Simulation summary

With DFT (r2SCAN), we obtain for K2MoOF5 in I4mm (remark: doubtful) an effective mass of electrons of 6.46 m_0.
Calculations on Ba₂La₄SO₇ in R3m with LDA (VWN) yield a calculated bandgap energy of 3.3 eV.
Calculations on InGaTe2 in I4/mcm (-1.5% uniaxial strain along [100]) with DFT (r2SCAN) yield a strain-induced change in total energy of 0.789 meV per atom and a uniaxial stress σ (positive in tension) of -0.463 GPa.
With AM05, we obtain for the Mg-Au-Cu compound Mg₄AuCu in I422 an E_form of -0.2 eV/atom.